First-principles data

Q: What does hybrid DFT (HSE06) give for the oxygen-hydrogen pair ($\mathrm{O_{i}}$–$\mathrm{H_{i}}$) in zinc blende SiGe (ordered phase of the alloy, minimum-energy defect configuration at each q) (remark: not checked against measurements)?
A: The change in formation energy at a hydrostatic volume change of -1.5% (charge -1, Fermi level at the valence band top) is 92 meV, the change in formation energy at a hydrostatic volume change of +1.5% (charge -1, Fermi level at the valence band top) is -93 meV, the change in formation energy at -2% biaxial strain in the (001) plane in the most favourable orientation (charge -1, Fermi level at the valence band top) is 45 meV, the change in formation energy at +2% biaxial strain in the (001) plane in the most favourable orientation (charge -1, Fermi level at the valence band top) is -344 meV, the change in formation energy at -1% strain under uniaxial stress along [110] in the most favourable orientation (charge -1, Fermi level at the valence band top) is -83 meV and the change in formation energy at +1% strain under uniaxial stress along [110] in the most favourable orientation (charge -1, Fermi level at the valence band top) is -130 meV.

Q: What does DFT-PBEsol give for gallium-doped wurtzite Al$_{0.67}$Sc$_{0.33}$N (8.33% of cation sites) (biaxially strained (+2%) (0001) film, single Al$_{28}$Sc$_{16}$Ga$_{4}$N$_{48}$ SQS, coherent polarization reversal through the layered hexagonal phase) (remark: the same calculation in r2SCAN+rVV10 missed its lab check; real films switch at far lower fields)?
A: The intrinsic coercive field from the path's steepest slope (forward) is 11.6 MV/cm and the intrinsic coercive field from the path's steepest slope (backward) is 11.6 MV/cm.

Q: What does HSE06 + one-dimensional multiphonon theory give for the fluorine-gold pair ($\mathrm{F_{i}}$–$\mathrm{Au_{Si}}$) in Si (N↑ − N↓ equivalent to 0 μB at q = +2 and 1 μB at q = +1) (remark: it has rearranged away from the named sites; such values missed their lab check badly, and real capture can be far faster)?
A: The direct multiphonon capture cross-section at 300 K (hole capture at charge +1) is 2.1e-16 cm², the direct multiphonon capture cross-section at 150 K (hole capture at charge +1) is 1.1e-16 cm², the direct multiphonon capture cross-section at 450 K (hole capture at charge +1) is 2.5e-16 cm², the direct multiphonon capture coefficient at 300 K (hole capture at charge +1) is 3.2e-09 cm³/s and the activation energy of the capture cross-section near 300 K (hole capture at charge +1) is 0.02 eV.

Q: What does PBE0-D3(BJ)//ωB97X-D3(BJ) give for the gas-phase dissociative electron attachment e⁻ + RhCp(C2H4)2 → Rh(C2H4)2⁻ + Cp (remark: not checked against measurements)?
A: The thermochemical threshold energy at 0 K is 2.36 eV.

Task: estimate the rev-vdW-DF2 result for the reaction CH3C(CH2)NC* → CH3C(CH)NC* + H* on Ni(111) (remark: not checked against measurements).
Answer: reaction energy (each species adsorbed separately) -0.11 eV

Task: estimate the BEEF-vdW on rev-vdW-DF2 geometries result for an ordered monolayer of the aminosilane C10H16F9NSi (O-H* + R-SiMe2(NMe2) → O-SiMe2R* + HNMe2, R = 1H,1H,2H,2H-perfluorohexyl) on (101) surface of α-cristobalite SiO$_{2}$ with a single-silanol density of 4.9 nm⁻² (coverage 2.45 molecules nm⁻², 2 per surface cell) (remark: this kind of calculation missed its lab check; such changes were mostly too negative).
Answer: change in work function on coating (the step in the vacuum level, with no band bending) 0.18 eV

Task: estimate the DFT (r2SCAN) result for 3C-SiC:Al (F-43m, 1.56% of Si sites, [Al] = 7.6×10²⁰ cm⁻³) (periodic dopants in the neutral charge state, lattice vectors of the r2SCAN-relaxed undoped host, spin-orbit effects omitted) (remark: not checked against measurements).
Answer: Fermi level below the valence band edge (undoped host with as many holes in jellium) 0.096 eV

Task: estimate the DFT (r2SCAN) result for a Ga atom (neighbours O at 1.86, 1.87, 1.92 and 1.96 Å; nearest metal Ga at 2.87 Å; 2.26 Å from the defect) at an O vacancy (charge +2; the missing O was bonded to 1 In and 2 Ga; nearest metals Ga at 2.3 Å, In at 2.3 Å, Ga at 2.8 Å, Ga at 3.2 Å and Ga at 3.2 Å) in a-InGaZnO (In:Ga:Zn = 1:3:2) (remark: such values missed their lab check; a learned potential made the glass).
Answer: quadrupole coupling C_Q of ⁷¹Ga 56.8 MHz and field-gradient asymmetry η 0.08